DFT results

A two-dimensional crystal of SnPbSe<sub>2</sub>Te was studied in DFT-r2SCAN (remark: doubtful), where its work function equals 5.39 eV.